stannite-type Cu$_{2}$HgSnSe$_{4}$(110) surface, Cu$_{2}$Se$_{2}$ termination above HgSnSe$_{2}$; r2SCAN meta-GGA; vacuum work function 5.42 eV
BaZnBi$_{2}$(101) surface (I4/mmm, No. 139), Bi termination above Bi and Zn; r²SCAN+rVV10; vacuum work function 4.10 eV
LaCrSb$_{3}$(110) surface (Pbcm, No. 57), Sb termination above Sb and La; r²SCAN+rVV10; vacuum work function 4.38 eV
SrNi2Ge (P63/mmc), (10-10) surface, ending in SrNi2 over SrNi2; r2SCAN meta-GGA; vacuum work function 3.06 eV
Cu$_{2}$TiTe$_{3}$(100) surface (C2/m, No. 12), Cu termination above 2 Te; r2SCAN meta-GGA; vacuum work function 4.51 eV
hexagonal WSi$_{2}$(10$\bar{1}$1) surface (P6$_{2}$22, No. 180), 2 Si termination above Si; r2SCAN meta-GGA; vacuum work function 4.91 eV; vs lab value: WSi2 (I4/mmm): work function 4.62 eV
Eu$_{2}$Os$_{3}$B$_{5}$(100) surface (C2, No. 5), Eu termination above B; r2SCAN meta-GGA; vacuum work function 3.04 eV
CaIrSi$_{3}$(101) surface (I4mm, No. 107), Ca termination above Si; r2SCAN meta-GGA; vacuum work function 2.47 eV